Computed values

Compound	Case	Theory	Minimum V-Cu distance from the solute [Å]	Q$_{Bader}$(V solute) [e]	Hirshfeld magnetic moment on the V solute atom [μB]	V solute Voronoi volume [Å³]
V at the fcc Cu Σ5 (310)[001] symmetric tilt GB	most stable site, one solute atom per 0.81 nm²	r2SCAN meta-GGA	2.65	1.07	2.43	14.7